{"compound": "Pd₁₃B₂", "space_group": "P1̄", "system": "point defect Ga_{B}, 1 in 4", "method": "OFR2", "remark": "doubtful: it includes the strain energy of another functional's geometry", "energy of substitution [eV]": 1.08}
{"compound": "ordered W₀.₈Mo₀.₂S₁.₂Te₀.₈", "system": "point defect Cl_{S} (site 2 of 6) in a sheet, 1 in 18", "method": "PET-OMat-S (machine-learned potential)", "energy of substitution [eV]": 0.53}
{"compound": "La₂Ni₃Ga₂", "space_group": "P2₁/m", "system": "point defect Sn_{Ga}, 1 in 8", "method": "r2SCAN+SOC", "remark": "doubtful: it includes the strain energy of another functional's geometry", "energy of substitution [eV]": 0.19}
{"compound": "NbIr", "space_group": "Pmma", "system": "point defect Hf_{Nb} (site 1 of 2), 1 in 12", "method": "r²SCAN", "energy of substitution [eV]": -0.40}